Computed values

NbMoN2 (I41/amd); MACE-MPA-0 (machine-learned potential) (remark: without LO-TO splitting); highest zone-center phonon frequency 404 cm⁻¹
CsSrCl3 (Cm), +0.75% uniaxial strain along [100]; optB88-vdW (remark: doubtful); mean electron effective mass 0.41 electron masses
Sb4S3SeTe2, sheet, +4% uniaxial strain along a shortest lattice vector; LDA (remark: doubtful); ionization potential 5.41 eV
Re5Nb (Cmmm); PET-OMAD-S (machine-learned potential); formation energy 0.14 eV per atom
In2GaAlSb4 (Pmm2); r2SCAN0; theoretical band gap 1.41 eV
SnGaCaH (P3m1); PET-OMAD-S (machine-learned potential) (remark: without LO-TO splitting); highest zone-center phonon frequency 1252 cm⁻¹
CdPbSSe (P3m1); PBEsol; formation energy -0.48 eV per atom
RuSi2 (Fm-3m), on the lattice of NiSi2; PBE; density of states within about 0.2 eV of the Fermi level 0.641 states/eV per atom; mean Fermi velocity 6.173 10⁵ m/s; elastic constant C11 261.1 GPa; elastic constant C12 294.5 GPa; elastic constant C44 -35.90 GPa